Cd3TeS2 [Fdd2], Tb on Cd's site, site 16b at 0.0 0.24 0 by HSE06 (remark: 4f levels left out) → transition level above valence band (+1/0) 1.65 eV, transition level below conduction band (+1/0) 0.02 eV
Sn3GeO8 [Immm] by r2SCAN → theoretical band gap 1.8 eV